r²SCAN run on orthorhombic ordered In0.2Ga0.8N (Imm2, #44) finished: conduction-band effective mass = 0.14 m0
r2SCAN+D3(BJ) run on orthorhombic ScZnAlO4 (Imma, #74) finished: conduction-band effective mass = 0.40 m0
vdW-DF-cx run on triclinic HfSnPtSeS5 (P1, #1) (remark: doubtful) finished: conduction-band effective mass = 0.88 m0
r2SCAN+rVV10 run on Cs2MgPbS4 (I-42m) (remark: doubtful) finished: conduction-band effective mass = 0.61 m0
TASK run on tetragonal RbNa2BN2 (I4/mmm, #139) finished: conduction-band effective mass = 0.43 m0
r2SCAN+D3(BJ)-ATM run on orthorhombic ordered Cs0.5Rb0.5O (C222_1, #20) finished: conduction-band effective mass = 1.11 m0
r2SCAN+rVV10 run on trigonal InMnGaF6 (P312, #149) finished: conduction-band effective mass = 0.50 m0
PBEsol run on rhombohedral GaAl2B2N5 (R3m, #160) finished: conduction-band effective mass = 0.42 m0
LDA run on tetragonal Cd4SSe2Te (P-4m2, #115) finished: conduction-band effective mass = 0.04 m0
r²SCAN run on monoclinic Fr4Ag3AuS4 (C2/m, #12) finished: conduction-band effective mass = 0.36 m0
PBEsol run on rhombohedral CsLi2AsBr6 (R-3, #148) finished: conduction-band effective mass = 0.74 m0
HISS run on orthorhombic La2In2O2Se3S (Pmc2_1, #26) finished: conduction-band effective mass = 0.38 m0
rev-vdW-DF2 run on monoclinic Cs2CaZn2Se3S (Cm, #8) finished: conduction-band effective mass = 0.23 m0
PBEsol run on trigonal Na2CdSTe (P3m1, #156) finished: conduction-band effective mass = 0.13 m0
rSCAN run on cubic Ba2AlTaO6 (barium aluminum tantalate) (Fm-3m, #225) finished: conduction-band effective mass = 0.92 m0
optB86b-vdW run on triclinic CaMg2Al2Se6 (P1, #1) finished: conduction-band effective mass = 0.29 m0
PBEsol run on LaBiO4 (C2/c) finished: conduction-band effective mass = 0.37 m0
revTPSS run on rhombohedral NaRhSe2 (R3m, #160) finished: conduction-band effective mass = 0.26 m0
HSE06 run on rhombohedral ordered Cd0.6Hg0.4Te (R3m, #160) finished: conduction-band effective mass = 0.05 m0
PBEsol run on ZrCoAs (F-43m) (remark: doubtful) finished: conduction-band effective mass = 2.30 m0
r²SCAN run on tetragonal K2MgSnS4 (I-42m, #121) finished: conduction-band effective mass = 0.44 m0
HLE17 run on monoclinic MgInAlSe2S2 (C2, #5) finished: conduction-band effective mass = 0.35 m0
LDA run on In2S2Te (I41md) finished: conduction-band effective mass = 0.20 m0
LDA run on K2Rb2SeTe (R3m) finished: conduction-band effective mass = 0.28 m0